Calculated properties

Q: What does r2SCAN+rVV10 give for monoclinic Sr6GaN in C2/m, No. 12?
A: The layer thickness between outermost nuclei is 3.70 Å, the layer spacing in the crystal is 5.98 Å and the shortest contact between layers is 4.11 Å.

Q: What does r2SCAN+rVV10 give for monoclinic C8H7KO2S in P21/c, No. 14?
A: The layer thickness between outermost nuclei is 15.10 Å, the layer spacing in the crystal is 14.76 Å and the shortest contact between layers is 2.32 Å.

Q: What does r2SCAN+rVV10 give for YPSe2S2 in P-1?
A: The layer thickness between outermost nuclei is 5.47 Å, the layer spacing in the crystal is 7.11 Å and the shortest contact between layers is 3.67 Å.

Task: estimate the r2SCAN+rVV10 result for rhombohedral AmAt3 in R-3, No. 148.
Answer: layer thickness between outermost nuclei 3.89 Å, layer strain when freed -0.2 %, layer spacing in the crystal 7.23 Å and shortest contact between layers 4.25 Å

Task: estimate the r2SCAN+rVV10 result for monoclinic NaY(IO3)4 in Cc, No. 9.
Answer: layer thickness between outermost nuclei 15.64 Å, layer spacing in the crystal 15.50 Å and shortest contact between layers 2.51 Å

Q: What does r2SCAN+rVV10 give for Nb2PtSe4S2 in C2/m?
A: The layer thickness between outermost nuclei is 3.90 Å, the layer spacing in the crystal is 6.19 Å and the shortest contact between layers is 3.48 Å.

Q: What does r2SCAN+rVV10 give for triclinic C8H7CdFO6 in P-1, No. 2?
A: The layer thickness between outermost nuclei is 12.12 Å, the layer spacing in the crystal is 10.25 Å and the shortest contact between layers is 2.37 Å.

Task: estimate the r2SCAN+rVV10 result for monoclinic ZrTe2S in P21/m, No. 11.
Answer: layer thickness between outermost nuclei 6.74 Å, layer spacing in the crystal 9.78 Å and shortest contact between layers 4.13 Å

Task: estimate the r2SCAN+rVV10 result for tetragonal SrScP in P4/nmm, No. 129.
Answer: layer thickness between outermost nuclei 5.88 Å, layer strain when freed -1.1 %, layer spacing in the crystal 9.66 Å and shortest contact between layers 4.65 Å

Task: estimate the r2SCAN+rVV10 result for monoclinic FePtTe4 in P2/m, No. 10.
Answer: layer thickness between outermost nuclei 2.91 Å, layer spacing in the crystal 5.47 Å and shortest contact between layers 3.55 Å

Task: estimate the r2SCAN+rVV10 result for rhombohedral BaPb2(CO3)2F2 in R-3m, No. 166.
Answer: layer thickness between outermost nuclei 5.55 Å, layer strain when freed -1.1 %, layer spacing in the crystal 7.72 Å and shortest contact between layers 3.20 Å

Task: estimate the r2SCAN+rVV10 result for WTe2 in C2/m.
Answer: layer thickness between outermost nuclei 4.15 Å, layer spacing in the crystal 7.22 Å and shortest contact between layers 4.06 Å

Q: What does r2SCAN+rVV10 give for monoclinic Yb(OH)2Cl in P21/m, No. 11?
A: The layer thickness between outermost nuclei is 5.27 Å, the layer spacing in the crystal is 6.30 Å and the shortest contact between layers is 2.46 Å.

Task: estimate the r2SCAN+rVV10 result for Pb(OH)Cl in C2/m.
Answer: layer thickness between outermost nuclei 3.81 Å, layer spacing in the crystal 6.39 Å and shortest contact between layers 3.41 Å

Task: estimate the r2SCAN+rVV10 result for trigonal La3P2 in P-3m1, No. 164.
Answer: layer thickness between outermost nuclei 6.68 Å, layer strain when freed -0.2 %, layer spacing in the crystal 10.35 Å and shortest contact between layers 4.34 Å

Task: estimate the r2SCAN+rVV10 result for trigonal SmYGeI2 in P3m1, No. 156.
Answer: layer thickness between outermost nuclei 7.19 Å, layer strain when freed 0.0 %, layer spacing in the crystal 10.65 Å and shortest contact between layers 4.25 Å